Simulation summary

Sn on the Sb site (Sn_Sb) (site 3 of 4) in HgGa4Sb4Te in R3m, no. 160 (substitution level 1/16) was studied in DFT (PBEsol), where its substitutional energy equals 0.6 eV.
Within hybrid DFT (HSE06), Ga on the Si site (Ga_Si) (site 3 of 6) in GeSi3C in R3m, no. 160 (substitution level 1/18) is found to have a substitutional energy of 0.8 eV.
Pb on the Fe site (Pb_Fe) in CoCrFeO4 in Imma, no. 74 (substitution level 1/4) was studied in hybrid DFT (HSE06) (remark: not the ground state; doubtful: it includes the strain energy of another functional's geometry), where its substitutional energy equals 2.9 eV.
Zr substituting for Ti (14-fold site) in Ti5Si4 in P41212 (1 in 20) was studied in DFT (PBEsol), where its substitutional energy equals 0.5 eV.
Within vdW-DF-cx, W on the Mo site (W_Mo) (site 2 of 3) in NbVMo6 in P4/mmm, no. 123 (substitution level 1/24) (remark: doubtful: it includes the strain energy of another functional's geometry) is found to have a substitutional energy of -0.1 eV.
Within MACE-MPA-0 (machine-learned potential), Pb on the Sb site (Pb_Sb) in a sheet of GeSbTe3 (substitution level 1/8) is found to have a substitutional energy of 0.0 eV.
Within DFT (PBEsol), S substituting for P (next to 1 Al and 3 Ga) in Ga2AlBP4 in P3m1 (1 in 16) is found to have a substitutional energy of 0.2 eV.
Within DFT (r2SCAN), Ni on the Au site (Ni_Au) (site 1 of 3) in PtAu3 in Pmm2, no. 25 (substitution level 1/24) is found to have a substitutional energy of 0.4 eV.
Au on the Co site (Au_Co) (next to 5 Hf and 2 Zr) in ordered Hf1.5Zr0.5Co in Pmc2_1, no. 26 (substitution level 1/8) was studied in PET-OMat-S (machine-learned potential), where its substitutional energy equals 0.0 eV.
Within DFT (r2SCAN), Cl on the Se site (Cl_Se) in ordered CdSe0.125Te0.875 in P3m1, no. 156 (substitution level 1/4) (remark: doubtful) is found to have a substitutional energy of 0.5 eV.
Ti on the Mn site (Ti_Mn) in MnNi7 in Fm-3m, no. 225 (substitution level 1/4) was studied in MACE-MPA-0 (machine-learned potential), where its substitutional energy equals -1.1 eV.
Within vdW-DF2, Cd on the Zn site (Cd_Zn) (site 3 of 5) in Ba2AgZn7 in P-4m2, no. 115 (substitution level 1/28) (remark: doubtful: it includes the strain energy of another functional's geometry) is found to have a substitutional energy of 0.1 eV.
Within AM05, Cd on the Ga site (Cd_Ga) in Mg5Ga2 in C2/c, no. 15 (substitution level 1/8) (remark: doubtful: it includes the strain energy of another functional's geometry) is found to have a substitutional energy of 0.3 eV.
Within TPSS, Al substituting for Ge (3-fold site) in ZrGe2N4 in R3m (1 in 8) (remark: doubtful: it includes the strain energy of another functional's geometry) is found to have a substitutional energy of -1.3 eV.
As on the Se site (As_Se) (site 1 of 4) in ordered Mg0.25Cd0.75Se0.5Te0.5 in P3m1, no. 156 (substitution level 1/12) was studied in MACE-MPA-0+D3(BJ) (machine-learned potential), where its substitutional energy equals 1.3 eV.
Ca on the Pd site (Ca_Pd) in L12 FePd3 in Pm-3m, no. 221 (substitution level 1/24) was studied in hybrid DFT (HSE06) (remark: doubtful: it includes the strain energy of another functional's geometry), where its substitutional energy equals 0.1 eV.
Si substituting for In (site 2 of 3) in In3Al2PSb4 in Cm (1 in 9) was studied in MS0 (remark: doubtful), where its substitutional energy equals 1.3 eV.
Ag on the In site (Ag_In) in wolframite-type InVO4 (substitution level 1/4) was studied in DFT (r2SCAN), where its substitutional energy equals 5.5 eV.
Within MACE-MPA-0 (machine-learned potential), Cd on the Ti site (Cd_Ti) (next to 10 Pd and 4 Ti) in Ti3Pd5 in P4/mmm, no. 123 (substitution level 1/12) is found to have a substitutional energy of 1.2 eV.
Bi on the Fe site (Bi_Fe) (site 1 of 2) in α-FeMoO4 (substitution level 1/4) was studied in DFT (PBEsol), where its substitutional energy equals 1.7 eV.
Within DFT (r2SCAN), Mo on the Hf site (Mo_Hf) in ordered Hf0.5Ti0.5Ag in P4mm, no. 99 (substitution level 1/8) is found to have a substitutional energy of 1.4 eV.
Within DFT (r2SCAN), Sb substituting for Rh in L12 TaRh3 in Pm-3m (1 in 24) is found to have a substitutional energy of 0.6 eV.
In on the Zn site (In_Zn) in AuCu3Zn4 in P4/mmm, no. 123 (substitution level 1/16) was studied in WC (remark: doubtful: it includes the strain energy of another functional's geometry), where its substitutional energy equals 0.7 eV.
Within rev-vdW-DF2, Si substituting for Ge (5-fold site) in Ni2ZrGe2 in P4/nmm (1 in 16) (remark: doubtful: it includes the strain energy of another functional's geometry) is found to have a substitutional energy of -0.7 eV.